Calculated properties

CdSnGeAsP (P1) | r2SCAN | square root of the a-axis mean-square displacement of Ge at 298 K 0.101 angstrom | rms displacement of Ge along the b axis at 298 K 0.105 angstrom | √⟨u_c²⟩ of Ge at 298 K 0.099 angstrom | square root of the a-axis mean-square displacement of As at 298 K 0.097 angstrom | rms displacement of As along the b axis at 298 K 0.105 angstrom | √⟨u_c²⟩ of As at 298 K 0.103 angstrom
SrFe2Al9 (P6/mmm) | r2SCAN | TN 428 K | mean-field transition temperature TMF 492 K | Curie–Weiss temperature 33 K | largest spin-wave velocity 140 km s⁻¹ | spin-wave velocity along the slowest direction 97 km s⁻¹
Sr4AsNTe (Cmcm) | r2SCAN + SOC (remark: The undoped crystal's own electrons and holes change the coefficient by 10 μV/K or more up to 10¹⁹ per cm³ at 900 K, and the second set's often at heavier doping and lower temperature too. Those values hang on the gap, and on giving electrons and holes the same relaxation time. r2SCAN usually makes a gap too narrow. HSE06 gives these bands a gap of 1.13 eV) | undoped thermopower at 300 K with ∇T along c -294 μV/K
SrFe(CO3)2 (P-1) | r2SCAN+U shifted to the HSE06 gap | RI (long-wavelength limit) 1.70 | high-frequency dielectric constant 2.90 | index of refraction at 589 nm 1.72 | Δn (long-wavelength limit) 0.194 | refractive-index anisotropy at 589 nm 0.208 | Abbe number Vd 48
BaSiN2 (Cmce), native barium interstitial (Ba_i) | r2SCAN with HSE06 band edges (remark: further charges may be stable) | no-phonon line energy for hole trapping by the defect in charge state +1 2.63 eV | Franck–Condon shift for hole capture at charge +1 0.53 eV | average phonon energy for hole capture in charge state +1 50 meV | luminescence band maximum for radiative capture of a hole by the defect with charge +1 2.10 eV | PL band width W(300 K) for hole capture by the +1 state 0.44 eV
NiPt8 (I4/mmm) | r2SCAN + SOC | magneto-crystalline anisotropy energy density K_MCA 2.55 MJ/m³ | anisotropy energy E_ani 2.2 meV per magnetic atom
Ca2NbO4 (Pbam) | r2SCAN | elastic stiffness C44 85.1 GPa | elastic stiffness C55 42.0 GPa | elastic stiffness C66 90.9 GPa
Hg2IrF8 (C2/m) | r2SCAN | magnitude of ms(Ir) with SOC 0.07 μB | total spin magnetization with SOC 0.14 μB per formula unit
Ca2IrGa6 (C2/m) | r2SCAN | Ir-site Vzz 3.04 ×10²¹ V/m² | iridium electric field gradient (EFG) asymmetry parameter 0.96
CoGeIrO6 (P-31c), 193Ir Mössbauer effect | r2SCAN | quadrupole splitting (QS) at the Ir site 1.34 mm/s | Ir-site Vzz 8.61 ×10²¹ V/m² | iridium electric field gradient (EFG) asymmetry parameter 0.25
RbBrCl2 (R-3m) | r2SCAN+rVV10 shifted to the HSE06 gap | Abbe number Vd 18
Ag3RuCl8 (C222) | r2SCAN | Curie–Weiss temperature 9.1 K
Sr7In3N2 (Cmmm) | r2SCAN | N-site Vzz -0.20 ×10²¹ V/m² | nitrogen electric field gradient (EFG) asymmetry parameter 0.90 | N quadrupolar coupling constant CQ (absolute value) 0.099 MHz | highest ν_NQR(N) 0.096 MHz
NaCl-type neptunium monoarsenide | r2SCAN | Fermi-level density of states g(EF) in the presence of SOC 0.18 per eV per atom
Ba8RhPt2Au (P2/m), 197Au Mössbauer spectrum | r2SCAN | quadrupole splitting (QS) at the Au site 1.37 mm/s | Au-site Vzz 12.8 ×10²¹ V/m² | gold electric field gradient (EFG) asymmetry parameter 0.24
SrCaGe (Pnma) | r2SCAN + SOC (remark: The undoped crystal's own electrons and holes change the coefficient by 10 μV/K or more up to 10¹⁸ per cm³ at 600 K and up to 10¹⁹ at 900 K, and the second set's often at heavier doping and lower temperature too. Those values, of which some even have their sign reversed, hang on the gap, and on giving electrons and holes the same relaxation time. r2SCAN usually makes a gap too narrow) | Seebeck coefficient Sa of the undoped material at 900 K 20 μV/K